DFT results

- PuO2(SeO3) (space group P21/m): r²SCAN+rVV10 electron effective mass along the a axis 8.0 m_0